First-principles data

We ran r²SCAN+rVV10 with PBEsol's Born charges and ε∞ on rutile TiO2 with 2 Al for Ti and 2 Cl for O in 8 formula units (lowest arrangement found, stress-free, space group Cm, the ideal rutile cell's axes a ≤ b, single domain at 0 K and fixed strain) (remark: this method missed its lab check; the cell is polar, so this may be a frozen ferroelectric's response; undoped rutile TiO2 comes out much too soft) and found that its mean static relative permittivity is 31.5, its static εr (E ∥ a) is 25.9, its static dielectric constant along b is 25.9 and its static permittivity εc is 42.9.

We ran ωB97X-D3(BJ) on gaseous RuF5 and found that its molecular dipole moment is 0.68 D.

When methoxo(methyl)bis(methylcyclopentadienyl)hafnium adsorbed on Mo(110) (clean surface) (1.12 nm² supercell) is calculated with transition-state theory on r²SCAN+rVV10 (remark: crowded by its periodic images; the adsorbed molecule has a nearly broken bond), the Arrhenius Ea for molecular desorption at 250 °C is 2.93 eV, the log10 of the pre-exponential for desorption of the adsorbed molecule without reaction, in s⁻¹, at 250 °C is 21.1, the 150 °C rate constant for desorption as the intact molecule, as log10(k/s⁻¹) is -13.9, the 250 °C rate constant for desorption as the intact molecule, as log10(k/s⁻¹) is -7.2, the 350 °C rate constant for desorption as the intact molecule, as log10(k/s⁻¹) is -2.7 and the 450 °C rate constant for desorption as the intact molecule, as log10(k/s⁻¹) is 0.6.

When an unsupported 5-cation-layer (111) slab cleaved from ferroelectric o-ZrO2 (Pca21) (in-plane lattice biaxially strained by -3%, c is the polar axis, negative face decorated with H⁺ and positive face with OH⁻, each at 1 per 43 Å²) is calculated with r²SCAN+rVV10 (remark: not checked against measurements), the γ_surf (mean of both faces, relative to the equally strained crystal and free H2O at 0 K) is 0.98 J m⁻², the energy relative to the bulk monoclinic (P21/c) phase without strain and free H2O at 0 K is 378.8 meV per cation and the ΔE_bulk of the parent crystal at the same strain vs. the strain-free m-phase (P21/c) is 114.3 meV per cation.

We ran rev-vdW-DF2 on r²SCAN+rVV10 geometries on the reaction Si-CH3 + H2O → Si-OH + CH4 of one molecule with one Si-CH3 bond in organosilicate glass (SiCOH) with one methyl group to three Si (modelled as Si30C10O55H30) (lowest found in a search over such bonds) (remark: barely checked against measurements; the glass is a bond-switching model; probably about 0.2 eV too low, to judge by coupled cluster on molecules) and found that its transition state energy ETS (referenced to the free gas and pristine glass) is 1.38 eV.

We ran PBEsol ΔSCF on r²SCAN+rVV10 geometries on a surface Si atom (bonded to 2 Si and Ge, and to O of the adsorbate; 0.7 Å below the adsorbate-free surface's top heavy atom) beside intact adsorbed acetic acid on clean, dimerized Si0.5Ge0.5(100) with p(2x2) dimer buckling (coverage = 0.82/nm2) (remark: one random arrangement of the alloy) and found that its Si 2p3/2 binding energy (referenced to the vacuum level of the adsorbate-free surface, calibrated to one measured line) is 105.08 eV and its EB(Si 2p3/2) − EB(substrate Si 2p3/2) is 0.79 eV.

When Br trapped at a vacancy of Al in NiAl (Pm-3m, cubic) (Br with 8 Ni and 6 Al neighbors) is calculated with PBEsol on rescaled r²SCAN geometries (remark: not checked against measurements; the small cell strains the interstitial, raising its energy; the lone vacancy reconstructs, with one Ni atom moved from its own site to a site of Al), the binding energy of interstitial bromine to the vacancy excluding ZPE (positive for attraction) is 5.44 eV and the Br–vacancy binding energy (relative to interstitial Br, positive for attraction, with r2SCAN ZPE correction) is 5.46 eV.

When pyridine adsorbed on TiN(111), with a full layer of NH in the places of the next N (molecular adsorption, coverage 1.08 nm⁻²) is calculated with r²SCAN+rVV10 (remark: an idealized termination), the total Bader charge summed over the adsorbate atoms, net of nuclear charge is 0.00 e and the adsorption-induced work function change is -0.01 eV.

When a gold substitutional on hafnium in ordered Hf0.5Zr0.5O2 (P-1, triclinic) (chemically ordered alloy) is calculated with r2SCAN, the Bader charge on Au for defect charge state q = +1 is 1.72 e, the Bader charge on Au for defect charge state q = -1 is 1.24 e, the Bader charge on Au for defect charge state q = -2 is 0.93 e and the Bader charge on Au for defect charge state q = -3 is 0.41 e.

We ran transition-state theory on optB88-vdW//r²SCAN+rVV10 on the reaction [CH3O3S]* + HfCp(NMe2)3 → NMe2* + [CH3O3S]Hf(C5H5)(NMe2)2* (HfCp(NMe2)3 = (cyclopentadienyl)tris(dimethylamido)hafnium) at a full inhibitor layer of methanesulfonic acid (bound by MeSO3H → CH3SO3* + ½ H2; 6.1 per nm²), less one molecule per cell, on W(110) (clean surface) (at a gas pressure of 10 Pa, in a 1.48 nm² simulation cell) (remark: not checked against measurements; a lower path may exist; from a constrained structure, not a true saddle; with estimated vibrations) and found that its common logarithm of the forward reaction rate coefficient (per second, from the adsorbed state) at 250 °C is -47.1.

We ran r2SCAN on an interstitial O2 molecule in amorphous InGaZnO4 (charge -1, as a superoxide ion, with O bonded to In at 2.26 Å, and O bonded to Ga at 2.12 Å, In at 2.52 Å) (remark: a learned potential made the glass) and found that its length of the O-O bond is 1.319 angstrom, its largest harmonic vibrational wavenumber with only the defect atoms free to move is 1159 1/cm and its mean Bader atomic charge QB of the specified O atoms is -0.40 e.

We ran HSE06 on r²SCAN geometries on a Ga atom (bonded to 4 O; 3.29 Å from the defect) at an O vacancy holding one H (charge -1; as H on metal; the missing O was bonded to 2 In and 1 Ga; nearest metals Ga at 1.7 Å, In at 2.3 Å, In at 2.4 Å, Ga at 3.1 Å and In at 3.2 Å) in amorphous ternary oxide containing indium and gallium in a mole ratio of 1 to 1 (remark: such values missed their lab check; a learned potential made the glass; metals trap two of the electrons, and in HSE06 such forms are almost never as stable as charge +1) and found that its ⁷¹Ga NMR quadrupolar coupling parameter C_Q is 16.2 MHz.

When a free-standing 1.94 nm thick (100) film of RuAl (Pm-3m) (13 atomic layers, both faces Al-terminated, 300 K, current along [011]) is calculated with RPBE on rescaled r²SCAN geometries (remark: not checked against measurements), the ballistic conductance divided by width (Gb/W) is 25.5 G₀/nm, the ballistic conductance per unit area is 1.01 ×10¹⁵ S/m², the (G_bal/A)/(G_bal/A)_bulk is 0.758 and the electrical conductivity normalized to the bulk value for the same constant relaxation time is 0.751.

When the unimolecular gas-phase decomposition of Mo(CO)2(NH3) to Mo(CO)2 + NH3 is calculated with CCSD(T)//ωB97X-D3(BJ) (remark: not checked against measurements; some of this molecule's thresholds have a large triples correction; a ground state's spin is unsure), the ΔE_diss(0 K) is 1.38 eV.

When C at the Σ13 symmetric tilt grain boundary of hcp Ru with boundary plane (31-40) and tilt axis [0001] (solute on the Ru site 0.4 Å away from the interface plane, boundary area of 0.83 nm² per solute atom) is calculated with r2SCAN (remark: this method missed its lab check; the solute relaxes over 1 Å off that site), the solute trapping energy relative to an interstitial site in bulk Ru, negative if trapped is -0.29 eV.

When a pair of neutral He and Ba atoms in vacuum (lowest electronic state found, relative to the separated-atom limit) is calculated with scalar-relativistic PBE0 (remark: not checked against measurements), the E_int at R = 1.4 Å is 8.603 eV, the E_int at R = 1.5 Å is 6.181 eV, the E_int at R = 1.6 Å is 4.427 eV, the E_int at R = 1.8 Å is 2.275 eV, the E_int at R = 2 Å is 1.213 eV and the E_int at R = 2.2 Å is 0.704 eV.

We ran HISS on a selenium substitutional on oxygen in α-quartz SiO2 (P3_221, trigonal) (M_tot = 2 μ_B at q = +2, M_tot = 1 μ_B at q = +1, metastable state at q = +2) (remark: one vibration describes it poorly; such values missed their lab check) and found that its Huang–Rhys factor for lattice relaxation after the charge-state change +1 → +2, evaluated in charge state +2 is 45, its energy of the effective phonon mode at charge +2, 1D configuration coordinate for the +2/+1 transition is 53 meV, its Huang–Rhys factor for lattice relaxation after the charge-state change +2 → +1, evaluated in charge state +1 is 44 and its energy of the effective phonon mode at charge +1, 1D configuration coordinate for the +2/+1 transition is 34 meV.

We ran ωB97M-V//ωB97X-D3(BJ) on the gas-phase dissociation Si(GeH3)(OMe)3⁻ → Si(OMe)3 + GeH3⁻ (remark: not checked against measurements; the ion is at best metastable) and found that its ΔE_diss(0 K) is 1.12 eV.

When AlH(CH3)F(a) → Al(CH3)F(a) + H(a) on RhAl(110)-Al/Rh is calculated with RPBE//rev-vdW-DF2, the activation energy from the adsorbed reactant is 0.05 eV and the transition-state energy referenced to the vapor-phase reactant is -2.00 eV.

We ran ωB97M-V//ωB97X-D3(BJ) on gaseous ZnCl(NHMe2) (name: chloro(dimethylamine)zinc) (remark: not checked against measurements) and found that its adiabatic EA with the anion optimized to a complex of weakly interacting fragments is 1.75 eV.

We ran r²SCAN (VASP) on Pt on Au's site at the intrinsic stacking fault on (111) in Au (Fm-3m, cubic) and found that its net atomic charge of Pt from Bader analysis, site nearest the fault plane is -0.1 e, its minimum Pt–Au separation for the site nearest the fault plane is 2.894 angstrom, its off-center displacement of Pt at the site closest to the fault plane is 0.01 angstrom, its QTAIM charge of Pt at a site remote from the fault is -0.1 e, its shortest nearest-neighbour distance d(Pt–Au) at a site remote from the fault is 2.890 angstrom and its off-center displacement of Pt far from the fault is 0.00 angstrom.

When the reaction OH(surface) + HCl(g) → Cl(surface) + H2O(g) on rearranged form of hydroxylated hexagonal La2O3(0001), with OH, after replacing 7.5 OH per nm² by Cl (1.20 nm² cell) is calculated with r²SCAN+rVV10 (remark: not checked against measurements; a rebuilt layer, which a real surface needn't reach), the mean differential reaction energy over the range from zero to this coverage is -0.76 eV and the mean reaction energy between 5.0 nm⁻² and this coverage is -0.36 eV.

When a rhenium substitutional on silicon in beta-Si3N4 (M_tot = 0 μ_B at q = -1, M_tot = 1 μ_B at q = -2, metastable state at q = -1) is calculated with HSE06 (remark: one charge is never the lowest (negative U); such values missed their lab check), the reorganisation energy λ for q = -1, starting at the q = -2 equilibrium geometry is 0.87 eV, the Huang–Rhys factor for lattice relaxation after the charge-state change -2 → -1, evaluated in charge state -1 is 21, the energy of the effective phonon mode at charge -1, 1D configuration coordinate for the -1/-2 transition is 34 meV, the reorganisation energy λ for q = -2, starting at the q = -1 equilibrium geometry is 0.83 eV, the Huang–Rhys factor for lattice relaxation after the charge-state change -1 → -2, evaluated in charge state -2 is 21 and the energy of the effective phonon mode at charge -2, 1D configuration coordinate for the -1/-2 transition is 32 meV.

When the gas-phase dissociation n-C5H12 → nBu + CH3 (parent molecule: pentane) is calculated with CCSD(T)//ωB97X-D3(BJ) (remark: not checked against measurements), the ΔE_diss(0 K) is 3.76 eV.